Simulation summary

fcc Rh Σ5 (001) twist grain boundary containing S (1 solute atom per 0.72 nm²) was studied in RPBE (remark: the same calculation in r2SCAN missed its lab check), where its min E_seg vs. substitutional solute in bulk Rh (E_seg < 0: segregation favored) equals -1.22 eV.